First-principles data

With PET-OMAD-S (machine-learned potential), we obtain for BaRh2Sn (space group R-3m) (uniaxial [0001] strain of +0.75%) (remark: without LO-TO splitting) an ω_max(Γ) of 218 cm-1. With DFT (LDA), we obtain for Cs2CdZn2O4 (space group C2/m) (remark: doubtful: it includes the strain energy of another functional's geometry) a formation enthalpy of -1.50 eV/atom. With DFT (r2SCAN), we obtain for ordered SrBr1.5Cl0.5 (space group P-4m2) a polycrystalline P-wave velocity of 3.492 km s⁻¹, a speed of sound (shear waves, polycrystal) of 1.672 km s⁻¹ and a θ_D^el of 175.3 K. Calculations on Fe2BiSbO8 (space group Immm) with DFT (r2SCAN) (remark: not the ground state) yield a calculated band gap of 0.00 eV. With SevenNet-l3i5 (machine-learned potential), we obtain for SiGe4C (space group Cm) (remark: doubtful: it relaxed to a cell whose proportions differ from the given one's by over 8%) an incompressibility of 68 GPa. With DFT (r2SCAN), we obtain for Pt2NiAl3 (space group R3m) (ε_biax = +0.5% in the (11-20) plane) a lowest optical phonon frequency at Γ (imaginary shown as negative) of 73.31 cm-1. With DFT (PBEsol), we obtain for Sc2Ru3Al (space group Cmmm) an incompressibility of 172 GPa. With HLE17, we obtain for Mg2CdZnO4 (space group P4mm) (remark: doubtful) a m_h* (harmonic average over directions) of 0.829 m0. Calculations on RhPdZnAl (space group P4mm) with DFT (r2SCAN) (remark: without LO-TO splitting) yield an ω_max(Γ) of 333 cm-1. Calculations on Hf2ZrVN4 (space group Pmm2) with DFT (PBEsol) yield a volume of 10.8 Å³ per atom. With HSE06+D3(BJ), we obtain for ZrPt2S2Se4 (space group P3m1) (+3% shear strain between [11-20] and [1-100]) a N(E) within ~0.2 eV of E_F of 0.101 states/eV per atom, an energy difference ΔE with respect to the unstrained lattice of 3.658 meV/atom and a τ_shear of 1.979 GPa. In the lab, AgInSe2 (chalcopyrite, I-42d) shows a density of 5.81 g/cm³ (X-ray). With hybrid DFT (HSE06), we obtain for CuAu-ordered silver indium selenide a ρ_calc of 5.610 g/cc, an average distance from each atom to its closest neighbor of 2.625 Å, a lattice parameter a of 4.216 Å, a unit-cell parameter c of 6.339 Å and a ⟨d_NN⟩ (In site, 4-fold coordination) of 2.612 Å.